First-principles data

formula; symmetry; system; method; remark; result
MgI2; -; sheet, +1.6% uniaxial strain in its plane, at right angles to a shortest lattice vector, other dimensions held; vdW-DF-cx; -; "energy relative to the unstrained structure 1.353 meV/atom; uniaxial stress (tension positive) 0.513 N/m"
tetragonal Li₂Ag₄CoO₄; No. 137; -; PBE+U; -; ΔEf -0.8 eV/atom
K4HgCS; R3m; +2% biaxial strain in the (0001) plane; HSE06; -; computed smallest valence-to-conduction band gap at the same k-point 0.958 eV
monoclinic Mo₃ReS₅Se₃; No. 6; biaxial ε∥ = -1.5%, (001) plane; PBE+D3(BJ); doubtful: the cell may not be fully relaxed; "cell parameter along the c axis 12.41 Å; average nearest-neighbor distance ⟨dNN⟩ 2.423 Å; minimum first-shell coordination distance d_min of Se 2.505 Å; distance from Se to its farthest first-shell neighbor 2.544 Å; relative change in the (001) interplanar spacing 0.624 %"
trigonal W₂S₃Te; No. 164; P3m1 site ordering, fraction of unlike pairs = 5%; PBE+D3(BJ); -; mean atomic volume 19 Å³ per atom
monoclinic CrI₂; No. 4; biaxial ε∥ = +3%, (010) plane; SCAN; -; net magnetic moment μ 0.0 μB per atom
CdI2-type PdTe₂; -; -3% (0001) biaxial strain, out-of-plane dimension fixed; PBEsol; -; lowest zone-center optical phonon frequency (negative if imaginary) 96.35 cm⁻¹
Nb2WGe6; C222; -; PBE; -; ΔEf -0.2 eV/atom